DFT results

r2SCAN gives tetragonal TaNbCo (space group P4/nbm, no. 125) (2/2 SL) a formation energy of -0.15 eV per atom. r2SCAN gives tetragonal Sr2Ag2Pd2ZnGe3 (space group P-4m2, no. 115) (1/1 SL) a density of states within about 0.4 eV of the Fermi level of 0.421 states/eV per atom. r2SCAN predicts that T-YTaO4 has an electron effective mass of 1.88 electron masses. HSE06 predicts that YSeS (space group Pmmm) (1 + 1 superlattice) has an onset of strong absorption (10 per μm) of 3.692 eV, a reflectance at 589 nm of 21.61 %, a refractive index at 589 nm of 2.737, an extinction coefficient at 589 nm of 0.044, a refractive index at 193 nm of 2.496 and an extinction coefficient at 193 nm of 1.761. HISS predicts that antiperovskite Sr3SnO has a volume of 27.0 Å³ per atom. r2SCAN predicts that Co2Cu (space group I4/mmm) has a magnetic moment of 1.16 μB per atom. MACE-MPA-0 (machine-learned potential) gives BaFeCoP2 (space group I-4m2) a bulk modulus of 95 GPa. PBEsol predicts that orthorhombic FeCo2Ni2Pt (space group Amm2, no. 38) (1/1 SL) has a formation energy of -0.07 eV per atom. r2SCAN predicts that tetragonal Co4Ni4N (space group I4/mmm, no. 139) (1/1 SL) has a magnetic moment of 1.03 μB per atom. HISS gives a sheet of GaAlSeS (two layers, turned 180°, Se over S) (remark: doubtful) an ionization energy of 5.72 eV. HISS predicts that orthorhombic Sc6Ru4FeCo (space group Pmma, no. 51) (2/2 SL) has a theoretical band gap of 0.00 eV. LDA gives B2 RhAl a density of states within about 0.4 eV of the Fermi level of 0.357 states/eV per atom. PET-OMat-S+D3(BJ) (machine-learned potential) gives trigonal Bi2Se2ICl (space group P3m1, no. 156) (1/1 SL) a formation energy of -0.68 eV per atom. RPA@r2SCAN predicts that rhombohedral CuAgAl2O4 (space group R-3m, no. 166) (1/1 SL) has a formation energy of -2.29 eV per atom. SOGGA gives a freestanding sheet of Mn2SSe2 (bilayer, parallel stacking, Se over S) a magnetic moment of 1.55 μB per atom. rSCAN gives SiGe3C (space group Imm2) a density of states within about 0.4 eV of the Fermi level of 0.040 states/eV per atom. PBEsol+SOC gives tetragonal SmMnGa (space group P4/nmm, no. 129) a density of states within about 0.4 eV of the Fermi level of 2.882 states/eV per atom, a largest spin moment on one atom of 5.454 μB and a largest orbital moment on one atom, in size of 1.874 μB. LDA predicts that tetragonal Zn2SeS (space group P4/nmm, no. 129) (2/2 SL) has a density of states within about 0.4 eV of the Fermi level of 0.265 states/eV per atom. MS1 gives tetragonal Y3PAs2 (space group I4/mmm, no. 139) a density of states within about 0.4 eV of the Fermi level of 0.089 states/eV per atom. MS2 predicts that tetragonal Ir2Co2SiGe (space group P4mm, no. 99) (1/1 SL) (remark: doubtful: the cells may be in different spin or electronic states, so their differences needn't come from the stated change) has a density of states within about 0.4 eV of the Fermi level of 0.721 states/eV per atom. optB88-vdW predicts that cubic Y2CdAg (space group Fm-3m, no. 225) has a density of states within about 0.4 eV of the Fermi level of 0.995 states/eV per atom. HSE06 gives tetragonal CdHgTe2 (space group P4/nmm, no. 129) (4/4 SL) a density of states within about 0.4 eV of the Fermi level of 0.412 states/eV per atom. r2SCAN+D3(BJ) gives monoclinic SiGeS2Se2 (space group C2/m, no. 12) (2/2 SL) a theoretical band gap of 1.70 eV. HSE06 predicts that orthorhombic CrMnAs2 (space group Pmn2_1, no. 31) (remark: doubtful: it relaxed to a cell whose proportions differ from the given one's by over 8%) has a formation energy of -0.43 eV per atom. PBEsol+SOC predicts that tetragonal TaTiSi (space group P4/mbm, no. 127) (1/1 SL) has a volume of 15.4 Å³ per atom. MACE-MPA-0 (machine-learned potential) gives monoclinic Zn2SiGeP4 (space group Pm, no. 6) (1/1 SL) a formation energy of -0.20 eV per atom. r2SCAN+rVV10 gives monoclinic K2AlRhSeS3 (space group Cm, no. 8) (1/1 SL) (remark: doubtful: it includes the strain energy of another functional's geometry) a formation energy of -1.17 eV per atom. MACE-MPA-0 (machine-learned potential) predicts that trigonal KAuAl2O4 (space group P-3m1, no. 164) (2/2 SL) has a volume of 11.5 Å³ per atom. HLE16 predicts that orthorhombic InGaPSb (space group P222_1, no. 17) has an onset of strong absorption (10 per μm) of 1.605 eV, a reflectance at 589 nm of 33.13 %, a refractive index at 589 nm of 3.363, an extinction coefficient at 589 nm of 1.040, a refractive index at 193 nm of 1.175 and an extinction coefficient at 193 nm of 2.265. BEEF-vdW gives L12 TiIr3 (space group Pm-3m, no. 221) a density of states within about 0.4 eV of the Fermi level of 0.746 states/eV per atom. LDA gives V2CoNiSi2 (space group P-3m1) (2 + 2 superlattice) a theoretical band gap of 0.00 eV. r2SCAN+rVV10 gives orthorhombic SnO (space group Pbcm, no. 57) a density of 6.321 g/cm³, a mean distance to the nearest neighbour of 2.133 Å, a lattice constant a of 5.844 Å, a lattice constant b of 5.482 Å, a lattice constant c of 4.419 Å and a mean distance from Sn to its 4 nearest neighbours of 2.250 Å. Experimentally, SnO (cubic or tetragonal) has a density of 6.446 g/cm³.